Calculated properties

the aqueous reaction in which a water molecule cleaves the B-O bond of BF2-OSi(OH)3 (model cluster for borosilicate glass) (3 additional explicit water molecules, pure water, associative mechanism) was studied in DLPNO-CCSD(T)/CBS//B3LYP-D4 plus ωB97M-V/SMD solvation (remark: this method missed its lab check), where its maximum Gibbs energy rise from the reactants or any minimum to a later transition state at 25 °C equals 42.6 kJ/mol and its log10 of the reaction rate per bond in 1/s from the Eyring equation for pure water at 25 °C equals 5.3.
dissociative electron attachment to gas-phase BH yielding H⁻ and B was studied in ωB97M-V//ωB97X-D3(BJ) (remark: not checked against measurements), where its 0 K thermochemical threshold energy equals 2.78 eV.
Ir_Mo substitutional defect in amorphous MoN (site average) was studied in DFT-r2SCAN (remark: not checked against measurements; a learned potential made the glass; only 2 sites gave a value; sites were chosen for an easy hop of the host's atom), where its binding energy to a neighboring Mo vacancy (positive = attractive) equals 0.29 eV.
An N atom (bonded to 2 C and Si, and to Ru of the surface; one of 2 alike) of intact adsorbed SiH(NMe2)3 on clean RuAl(110) (areal coverage of 1.00 per square nanometer) was studied in PBEsol ΔSCF on r2SCAN+rVV10 geometries (remark: its lab check passed, but had no case like this; at best metastable, as a reacted form is lower; the hole is probably overscreened in this small cell), where its BE(N 1s) relative to the Fermi edge with single-line experimental calibration equals 399.82 eV.
A substitutional F impurity at the C site (FC) in 3C-SiC (most stable configuration of each charge state) was studied in DFT-HSE06 (remark: not checked against measurements), where its E_f(strained) − E_f(unstrained) for q = +2 at EF = E_VBM, hydrostatic ΔV/V0 = -1.5% equals 108 meV, its E_f(strained) − E_f(unstrained) for q = +2 at EF = E_VBM, hydrostatic ΔV/V0 = +1.5% equals -112 meV, its change in defect formation energy at +2% biaxial strain in the (001) plane, most favorable orientation, charge state +2, Fermi level at the VBM equals 56 meV and its E_form(ε = +1%) − E_form(ε = 0), uniaxial σ ∥ [110], q = +2, EF = EV, lowest-energy orientation equals 22 meV.
Within r2SCAN+rVV10, a (Sc_Al)₂ complex at the 180° domain wall lying in the (11-20) plane of wurtzite AlN (armchair IDB, pair at (0.333, 0.667, 0) and (-0.667, -0.333, 0) of nonpolar parent cell, total charge 0, DW area 107 Å²/pair, moving DW kept flat) (remark: not checked against measurements) is found to have a ΔE_barrier for the DW to pass the defect, overall, easier direction of 2.176 eV, an overall energy barrier for the domain wall to pass the defect, harder direction of 2.176 eV and a DW migration barrier, defect-free, same wall area of 2.042 eV.
Within DFT-r2SCAN, H substituting for O in a stack of amorphous HfO2 sandwiched between TiN(001) electrodes, with 5.2 nm⁻² of excess O (2.6 Å from the terminating plane of the electrode at interface 1, local bonding 1 Hf + 1 Ti, density per area 8.6×10¹³ cm⁻²) (remark: one site in one model; the defect moves or rebonds away from this site) is found to have a Bader electrons gained by the electrode from the defect of 1.14, a shortest bond distance from the H atom, to a neighboring O of 0.970 Å and a QTAIM atomic charge of H of 0.60 e.
The reaction Ge-O + H2 → Ge-H + H-O of one molecule with one Ge-O bond in glassy GeO2 (for one 1.77 Å Ge–O bond chosen for its low-energy transition state, attacked Ge coordinated by 4 O, leaving O by 2 Ge, Ge–O–Ge angle 116°) was studied in rev-vdW-DF2 on r2SCAN+rVV10 geometries (remark: the same calculation in r2SCAN+rVV10 missed its lab check on reaction energies; a learned potential made the glass; reducing the cations instead may be far more favourable), where its E(product) − E(empty glass) − E(free molecule) equals -0.25 eV.
a vacuum-separated Hf0.5Zr0.5O2 (100) slab containing 6 cation planes and constructed from the antipolar orthorhombic structure (space group Pbca) (indexing cell: 10.0 × 5.2 × 5.1 Å, cation order: alternating Hf/Zr planes, biaxial strain: -3%, adsorbates: none) was studied in one-shot HSE06 on r2SCAN+rVV10 orbitals and geometries (remark: not checked against measurements), where its bulk energy change from the unstrained monoclinic (P21/c) phase to the parent crystal at the slab's strain equals 136.7 meV per cation.
Within PBEsol ΔSCF on r2SCAN+rVV10 geometries, an F atom (bonded to C, and to Hf of the surface) of intact adsorbed CHF3 on hydroxylated monoclinic HfO2(-111), with 2.3 terminal OH and 2.3 bridging OH per nm² (coverage 0.76 per nm²) (remark: not checked against measurements) is found to have a F 1s binding energy minus that of F bonded to C in gaseous CHF3 of -1.29 eV.
C6H6 adsorbed on Mo(110) precovered with 11.4 O per nm² (1.75 nm² cell) was studied in r2SCAN+rVV10//rev-vdW-DF2 (remark: the same calculation in rev-vdW-DF2 missed its lab check on clean surfaces; the layer has a lower arrangement that the search missed; the clean surface's cell may differ in width), where its adsorption energy penalty vs. the clean surface (positive = weaker binding) equals 1.50 eV.
gaseous RuOCl (name: chlorooxoruthenium) was studied in r2SCAN-D4//ωB97X-D3(BJ) (remark: not checked against measurements; a ground state's spin is unsure; lacks the spin-orbit correction), where its first vertical ionization energy equals 9.52 eV.
the gas-phase dissociation ZrEtCl3 → ZrCl3 + C2H5 was studied in CCSD(T)//ωB97X-D3(BJ) (remark: not checked against measurements), where its ΔE_diss(0 K) equals 2.85 eV.
Within transition-state theory on optB88-vdW//r2SCAN+rVV10, Mo(CO)6 adsorbed on a full inhibitor layer of ethanol (bound by EtOH → C2H5O* + ½ H2; 6.7 per nm²) on bare W(110) slab (1.48 nm² slab cell, gas phase at 10 Pa) (remark: not checked against measurements; it binds more strongly between the inhibitors; with estimated vibrations) is found to have a log10 of the equilibrium fractional coverage of the molecular (non-dissociated) precursor state at 250 °C, ignoring its reactions of -8.2.
Within HSE06 (relaxed in HSE06), the nitrogen-on-oxygen substitutional defect in amorphous indium-gallium-zinc oxide (In:Ga:Zn molar ratio of 1:3:2) (O site originally coordinated by Ga (1.82 Å) and three Zn (1.99, 2.00 and 2.02 Å)) (remark: a learned potential made the glass; not checked against measurements, and a related check on crystals missed; one site in one model) is found to have an effective U parameter (correlation energy) of -0.31 eV.
an intermediate of the gas-phase oxidative addition Mo(CH2CHCH2)Cp(CO) + Si2H6 → Mo(CH2CHCH2)(SiH3)2Cp(CO) (total spin 0, having both the existing and the new bonds) was studied in ωB97X-D3(BJ), where its entropy change from the isolated reactants at 298 K and 1 bar equals -198.2 J/(mol K), its length of the shorter additional bond between the reactants (C-Si) equals 2.53 Å, its C-Si Mayer bond index for the shorter of the additional bonds between the reactant fragments equals 0.17, its C–Si bond length for the longer additional bond between the two reactants equals 2.66 Å, its MBO(C–Si) for the longer additional inter-reactant bond equals 0.13 and its Hirshfeld fragment charge (first reactant) equals 0.28 e.
A Si dangling bond (backed by three Si, a model of the Pb1 centre) near the interface of Si4O5N2 on (001)-oriented Si (1.0 Å into the Si from interface 2, total charge 0, reaction: Si-H + HF → Si-F + H2) was studied in r2SCAN + transition-state theory with a kT/h prefactor (remark: one path at one site in one model; not checked against measurements), where its log10(kf/s⁻¹) with zero-point energy correction at 125 °C equals -2.3, its log10(kf/s⁻¹) with zero-point energy correction at 400 °C equals 4.2, its zero-point-corrected log10 of the reverse reaction rate in s⁻¹ at 125 °C equals -9.8 and its zero-point-corrected log10 of the reverse reaction rate in s⁻¹ at 400 °C equals -0.3.
atomic O on the Ru(0001) surface (the most weakly bound atom of an adsorbed layer of 5.2 O atoms/nm² (3 per cell), with the others left on the surface, most stable site) was studied in rev-vdW-DF2, where its ν_min(O) (lowest of 3 modes, fixed host) equals 353 cm⁻¹, its ν_mid(O) (middle of 3 modes, fixed host) equals 355 cm⁻¹ and its O local vibrational mode (LVM) frequency, highest of three, host frozen equals 493 cm⁻¹.
An O atom (neighbours In at 2.03 Å (which has 4 O), In at 2.15 Å (5 O), In at 2.36 Å (6 O); 1.37 Å from the defect) at an O vacancy (charge +2; the missing O was bonded to 3 In; nearest metals In at 2.1 Å, In at 2.3 Å, In at 2.5 Å, In at 2.9 Å and In at 3.4 Å) in amorphous InGaZnO_x (In/Ga/Zn molar ratio 10/1/1) (broadening of 1 eV, energy axis shifted so the ZnO peak matches experiment) was studied in r2SCAN with a full core hole (remark: not checked against measurements; a learned potential made the glass), where its O K-edge absorption intensity at the top of peak 1 of 3 (as a cross section) equals 1.13 Mb, its maximum cross-section σ_max of O K-edge absorption peak 2 of 3 equals 0.54 Mb and its photoabsorption cross-section σ at the 3rd of 3 O K-edge peaks equals 0.47 Mb.
A C atom (in C6H18HfN3; bonded to 3 H and N; one of 6 alike) of the adsorbed product of the step O-H* + Hf(NMe2)4 → O-Hf(NMe2)3* + HNMe2 on TiN(111) covered by 2/3 ML O + 1/3 ML OH, both on the N sites that continue the bulk lattice (areal coverage of 1.08 per square nanometer) was studied in RPBE ΔSCF on r2SCAN+rVV10 geometries (remark: not checked against measurements; an idealized termination; the product may have lower forms; the hole is probably overscreened in this small cell), where its ΔBE(C 1s) vs. C bonded to 3 H and N in Hf(NMe2)4(g) after adding Φ of the adsorbate-free surface equals -1.30 eV.
gaseous PCl2(OtBu)⁺ (doublet, cation of: (tert-butoxy)dichlorophosphine) was studied in ωB97X-D3(BJ), where its max. Hirshfeld spin on any one Cl atom equals 0.16 and its Hirshfeld α − β electron population of the tBuO ligand equals 0.16.
the aqueous cleavage of the Si-H bond of SiH(SiH3)2-H (a cluster model of silicon) by F⁻ (no further explicit waters, etchant at 1 mol/L) was studied in PBE0-D3(BJ)/SMD//B3LYP-D4 (remark: this method missed its lab check; with so few waters the separated reactants lie too high, so the etchant seems too reactive), where its ΔG(separated reactants → reactant complex) at 25 °C equals 16.8 kJ/mol and its relative Gibbs energy of the post-reaction complex (25 °C, separated reactants as zero) equals 71.3 kJ/mol.
SiH2(NHtBu)2 adsorbed on Si0.5Ge0.5(100)-(2×1), with one Cl on each dimer atom (coverage 0.41 per nm², intact) was studied in r2SCAN+rVV10 (remark: not checked against measurements; one random arrangement of the alloy), where its adsorption energy E_ads (negative = exothermic) equals -0.50 eV.
Al(CH3)3* on γ-TiAl(110) with Al termination was studied in rev-vdW-DF2 (remark: this method missed its lab check on binding energies; some starts fell apart, so it may be short-lived), where its harmonic ΔG_ads at 200 °C, 10 Pa equals 0.38 eV, its harmonic ΔG_ads at 300 °C, 10 Pa equals 0.66 eV and its harmonic ΔG_ads at 400 °C, 10 Pa equals 0.93 eV.
Within transition-state theory on r2SCAN-D4//PBE0-D3(BJ), the gas-phase reaction SiMe3(NHMe) → SiHMe3 + HN=CH2 (remark: not checked against measurements) is found to have a log10 of the high-pressure-limit unimolecular rate constant k∞ in s⁻¹ at 200 °C of -23.5, a log10 of the high-pressure-limit unimolecular rate constant k∞ in s⁻¹ at 300 °C of -17.2 and a log10 of the high-pressure-limit unimolecular rate constant k∞ in s⁻¹ at 400 °C of -12.8.
Within transition-state theory on HSE06-D3(BJ)//r2SCAN+rVV10, HfCl4 adsorbed on a full inhibitor layer of acetic acid (bound by AcOH + NH2* → C2H3O2* + NH3; 4.3 per nm²) on a-Si3N4 with 4.3 NH2/nm² and 4.3 NH/nm² (slab cell with a surface area of 1.16 nm²) (remark: not checked against measurements; one patch of a glass that a learned potential made; the slab has a lower form; with estimated vibrations) is found to have an Ea(molecular desorption, 250 °C) in the Arrhenius rate law of 1.85 eV, a decadic logarithm of the molecular desorption rate constant in s⁻¹ at 150 °C of -4.0, a decadic logarithm of the molecular desorption rate constant in s⁻¹ at 250 °C of 0.2 and a decadic logarithm of the molecular desorption rate constant in s⁻¹ at 350 °C of 3.0.
the bcc Mo(110) / 4 atomic planes of bcc Ta(110) / fcc Cu(111) junction (listed from the bottom up, matched at 7:7:9 surface cells, strained by up to 3.9%, each crystal's close-packed rows turned from the last one's by 0° then 6°) was studied in DFT-r2SCAN (remark: an idealized interface), where its Q_Bader/A of the lower Mo equals -2.2 e/nm², its tantalum net Bader charge per unit area equals 6.1 e/nm² and its electrons lost per unit area by the upper Cu (Bader analysis, negative if gained) equals -3.9 e/nm².
An In atom (neighbours O at 2.13, 2.13, 2.21, 2.21 and 2.30 Å; nearest metal Ga at 3.12 Å; 4.55 Å from the defect) at an O vacancy (charge +1; the missing O was bonded to 3 Ga; nearest metals Ga at 1.8 Å, Ga at 2.5 Å, Ga at 2.7 Å, In at 3.0 Å and Ga at 3.3 Å) in amorphous indium gallium oxide with an atomic In:Ga ratio of 1:1 was studied in HSE06 on r2SCAN geometries (remark: not checked against measurements; a learned potential made the glass; it may ionize in a larger cell; this method's Ga and In couplings were 30 to 70% too small in two measured radicals; the isotropic part lacks core polarization; this form is never the stable one in HSE06), where its a_iso(¹¹⁵In) equals 119 MHz, its principal ¹¹⁵In hyperfine coupling constant of least magnitude equals 119 MHz, its ¹¹⁵In hyperfine coupling tensor principal component (intermediate in magnitude) equals 119 MHz and its principal hyperfine parameter Aii of ¹¹⁵In (largest in magnitude) equals 121 MHz.
an adlayer of CH3 on Ni(111) (0.85 nm² cell) was studied in rev-vdW-DF2, where its work function at an adsorbate density of 1.2 nm⁻² equals 4.89 eV, its average Bader charge per adsorbate at a coverage of 1.2 nm⁻² equals -0.28 e, its work function at an adsorbate density of 3.5 nm⁻² equals 4.18 eV, its average Bader charge per adsorbate at a coverage of 3.5 nm⁻² equals -0.31 e, its work function at an adsorbate density of 4.7 nm⁻² equals 3.90 eV and its average Bader charge per adsorbate at a coverage of 4.7 nm⁻² equals -0.32 e.
Within transition-state theory on HSE06-D3(BJ)//r2SCAN+rVV10, the etch step (*Si)2(*SiF)SiF + HF(g) → (*Si)(*SiF)SiF2 + *SiH (HF breaking the Si-Si back bond; doped with P; P in place of a subsurface Si, two bonds from the site) on dimerized Si(100)-(2×1) with one terminal Si-F bond per dimer atom (1.18 nm² slab model) (remark: r2SCAN+rVV10 missed its lab check on barriers; a state is metallic, and so sensitive to the k-mesh; for very heavy doping, and the dopant's effect is uncertain by about 0.1 eV; its electronic state is in doubt) is found to have a log₁₀[r(1 Torr, 25 °C)/s⁻¹] for reaction from the gas phase (r per free site) of -20.0, a log₁₀[r(1 Torr, 250 °C)/s⁻¹] for reaction from the gas phase (r per free site) of -10.1, a log₁₀[r(1 Torr, 600 °C)/s⁻¹] for reaction from the gas phase (r per free site) of -4.7, a log10 of the rate constant in s⁻¹ for reaction from the adsorbed state at 25 °C of -15.8, a log10 of the rate constant in s⁻¹ for reaction from the adsorbed state at 250 °C of -3.7 and a log10 of the rate constant in s⁻¹ for reaction from the adsorbed state at 600 °C of 2.7.
electron-impact dissociative attachment of GaCl2I gas forming GaCl2 and I⁻ was studied in r2SCAN-D4//ωB97X-D3(BJ) (remark: not checked against measurements), where its 0 K thermochemical threshold energy equals -0.13 eV.
Within LAK on r2SCAN geometries, an In atom (bonded to 6 O; to 5 O without the defect; 2.84 Å from the defect) at an O vacancy holding one H (charge -1; as H on metal; the missing O was bonded to 4 In; nearest metals In at 1.8 Å, In at 2.0 Å, In at 2.6 Å, In at 2.8 Å and In at 3.4 Å) in amorphous InGaZnO_x (In/Ga/Zn molar ratio 4/1/1) (remark: such values missed their lab check, which had only other elements; a learned potential made the glass; it may ionize in a larger cell; metals trap two of the electrons, and in HSE06 such forms are almost never as stable as charge +1) is found to have a ¹¹⁵In quadrupole coupling C_Q (eQV_zz/h) of 298 MHz.